## Mg4NSbCl2 (I-4m2)
SevenNet-0 (machine-learned potential) results
average volume per atom: 20.7 Å³ per atom

## MgZnO2 (Cm), +1.5% biaxial strain in the (001) plane, other dimensions held
DFT (PBEsol) results
ε<sub>s</sub>: 8.0

## PdIrGe (palladium iridium germanide) (P6<sub>3</sub>/mmc), at p = 8 GPa
DFT (PBE) results
electronic density of states near the Fermi level (within about 0.2 eV): 0.511 states/eV per atom

## ordered Hf<sub>0.25</sub>Zr<sub>0.25</sub>Ti<sub>0.5</sub>O<sub>2</sub> (Pm), +2% strain applied along the [001] axis
DFT (PBEsol) results
unit cell dimension a: 6.151 Å
cell parameter along the b axis: 3.870 Å
c lattice constant: 9.443 Å
D<sub>calc</sub>: 3.645 g/cc
avg. NN distance r<sub>NN</sub>: 1.886 Å
shortest Zr–X distance (X in the first shell): 1.963 Å

## Sr<sub>2</sub>TiFeO<sub>6</sub> (strontium titanium iron oxide) (P4/mmm), fixed Sr<sub>2</sub>RuFeO<sub>6</sub> cell
DFT (PBEsol) results
electronic density of states near the Fermi level (within about 0.2 eV): 0.189 states/eV per atom
spin polarization near E<sub>F</sub>: -48.66 %
maximum local spin moment: 2.586 μB

## ordered NaTa<sub>0.5</sub>Nb<sub>0.5</sub>O<sub>3</sub> (R-3), -2% strain applied along the [0001] axis
DFT-LDA results
total energy per atom referenced to zero strain: 3.102 meV atom⁻¹
stress along the uniaxial loading direction (positive for tension): -4.321 GPa

## ordered Ga<sub>1.5</sub>Al<sub>0.5</sub>O<sub>3</sub> (Cm), (010) biaxial strain, ε = -1%
GFN1-xTB (tight binding) results
average volume per atom: 10.9 Å³ per atom

## ordered In<sub>0.8</sub>Ga<sub>0.2</sub>P (Imm2), -1.2% strain applied along the [001] axis
LAK results
conduction-band effective mass: 0.12 m_e